Computed values

Compound; Functional; Remark; Result
MgAg(110) on a MoSe2(0001) substrate; r2SCAN+rVV10 with HSE06 band edges; this method failed a lab check: a barrier's change between two metals on one substrate; "barrier height Φ_Bn 0.44 eV; barrier height Φ_Bp 0.96 eV"
Nb3Au2/AlN(10-10) contact; r2SCAN with HSE06 band edges; this method failed its lab check; "barrier height Φ_Bn 2.56 eV; barrier height Φ_Bp 3.04 eV"
YRh/GaAs(100) contact; r2SCAN with HSE06 band edges; this method failed its lab check; "barrier height Φ_Bn 0.20 eV; barrier height Φ_Bp 1.03 eV"
P63/mmc Tb(0001) on R-3m KLaO2(0001); r2SCAN+rVV10 with HSE06 band edges; "this method failed a lab check: a barrier's change between two metals on one substrate; 4f levels left out"; "barrier height Φ_Bn 4.39 eV; barrier height Φ_Bp 0.74 eV"
Ta2Co/diamond(100) contact; r2SCAN with HSE06 band edges; this method failed its lab check; "barrier height Φ_Bn 4.19 eV; barrier height Φ_Bp 1.11 eV"
AuIn2(111) contact to WSSe monolayer (S side down); r2SCAN+rVV10 with HSE06 band edges; this method failed a lab check: a barrier's change between two contacts, against spectra; "barrier height Φ_Bn 0.407 eV; barrier height Φ_Bp 1.523 eV"
amorphous Si2Y2O7 on 4H-SiC; r2SCAN with hybrid band edges; "a learned potential made the glass; this method failed a lab check: barrier for electrons"; conduction band offset (Si2Y2O7 relative to 4H-SiC) 1.427 eV
Cu3Au(111) contact to HfS2 monolayer; r2SCAN+rVV10 with HSE06 band edges; this method failed a lab check: a barrier's change between two contacts, against spectra; "barrier height Φ_Bn 0.277 eV; barrier height Φ_Bp 1.777 eV"